{"formula": "CsSnFBr₂", "sg": "P2₁/m", "case": "at 1.5 gigapascals", "xc": "HSE", "remark": "without LO-TO splitting", "highest optical phonon frequency at Γ [cm^-1]": 448}
{"formula": "Ta₂AuZn", "sg": "P4/mmm", "xc": "HSE", "ΘD (elastic) [K]": 293.5}
{"formula": "TiTa₂Ge₂Si₄", "sg": "C222", "xc": "MACE-MPA-0 (machine-learned potential)", "remark": "without LO-TO splitting", "highest optical phonon frequency at Γ [cm^-1]": 376}
{"formula": "Ti₄AlGe", "sg": "I422", "xc": "HSE", "computed Eg [eV]": 0.00}
{"formula": "AuZn", "sg": "P4/nmm", "case": "cell parameters taken from AuAl", "xc": "HSE", "DOS near EF (about ±0.4 eV) [states/eV per atom]": 0.297}
{"formula": "PtAg", "sg": "P6̄m2", "xc": "TPSS", "E_f [eV per atom]": -0.04}
{"formula": "Ga₆AlBi₇", "sg": "R3m", "xc": "r²SCAN", "mass per unit volume [g/cc]": 7.051, "average distance from each atom to its closest neighbor [Å]": 2.751, "unit-cell parameter a [Å]": 4.499, "length of lattice vector c [Å]": 76.90, "avg. NN distance at the Bi site (4 neighbors) [Å]": 2.752}
{"formula": "Ag₃AsSe₄", "sg": "P4̄3m", "xc": "GGA-PBEsol", "G_Hill [GPa]": 10.43, "Hill-averaged Young's modulus [GPa]": 29.52, "c11 [GPa]": 65.25, "c12 [GPa]": 54.25, "c44 [GPa]": 15.99, "Poisson's ratio (Voigt–Reuss–Hill average)": 0.415}
{"formula": "Zn₂Ga₂S₅", "sg": "P3̄m1", "xc": "BEEF-vdW", "average volume per atom [Å³ per atom]": 20.6}
{"formula": "ordered Mg₀.₂₅Hg₀.₇₅Te", "sg": "R3m", "xc": "r²SCAN", "mass per unit volume [g/cc]": 6.728, "average distance from each atom to its closest neighbor [Å]": 2.829, "unit-cell parameter a [Å]": 4.638, "avg. NN distance at the Mg site (4 neighbors) [Å]": 2.807}
{"formula": "SrAg₂Se₂", "sg": "I4/mmm", "xc": "B3LYP", "remark": "doubtful: the k-points may have missed a band edge, or a crossing of bands", "computed Eg [eV]": 1.68}
{"formula": "BeCu2Br4", "sg": "I-42m", "xc": "GGA-PBEsol", "effective mass of electrons [m_e]": 0.25}
{"formula": "Fe6AlGe", "sg": "P4/mmm", "xc": "HSE", "remark": "doubtful: it relaxed to a cell whose proportions differ from the given one's by over 8%", "computed Eg [eV]": 0.00}
{"formula": "BaCa₂SrTaNbO₉", "sg": "P3m1", "xc": "HSE06+BSE", "binding energy of the first direct exciton [eV]": 0.795, "n at 589 nm including e–h interaction": 2.060}
{"formula": "LiNa₂CuO₂", "sg": "I4/mmm", "xc": "r²SCAN", "remark": "doubtful: two programs disagree under PBEsol", "effective mass of electrons [m_e]": 2.68}
{"formula": "NaSr₂LaS₄", "sg": "P2/m", "xc": "HSE", "lowest optical phonon frequency at Γ (imaginary shown as negative) [cm^-1]": 76.14}
{"formula": "TiSiC₂", "sg": "P6₃mc", "xc": "LAK", "remark": "doubtful: it includes the strain energy of another functional's geometry", "E_f [eV per atom]": -0.19}
{"formula": "Co2WAl", "sg": "P4/mmm", "xc": "PET-OMAD-S (machine-learned potential)", "average volume per atom [Å³ per atom]": 12.0}
{"formula": "CuBC₄N₄ (copper(I) tetracyanoborate)", "sg": "P4̄3m", "case": "ε = -4.5% along [001], all other strain components zero", "xc": "EV93", "one-third of the trace of the high-frequency dielectric tensor": 3.280, "isotropically averaged refractive index n(λ → ∞)": 1.811, "birefringence Δn (ne − no)": -0.037}
{"formula": "Ga4TeS3", "sg": "P3m1", "case": "-1.5% biaxial strain in the (0001) plane", "xc": "HSE06+D3(BJ)", "average volume per atom [Å³ per atom]": 22.1}
{"formula": "Pb₃SnS₄", "sg": "R3̄m", "case": "at 6 gigapascals", "xc": "PET-MAD-S 1.6 (machine-learned potential)", "average volume per atom [Å³ per atom]": 24.0}
{"formula": "Mg4PtCuGe2", "sg": "P-6m2", "xc": "optB86b-vdW", "DOS near EF (about ±0.2 eV) [states/eV per atom]": 0.351}
{"formula": "YZnSbS", "sg": "R3̄m", "xc": "PET-OMAD-S+D3(BJ) (machine-learned potential)", "remark": "without LO-TO splitting", "highest optical phonon frequency at Γ [cm^-1]": 304}
{"formula": "Mo2O3", "sg": "R-3c", "xc": "optB86b-vdW", "DOS near EF (about ±0.2 eV) [states/eV per atom]": 0.154}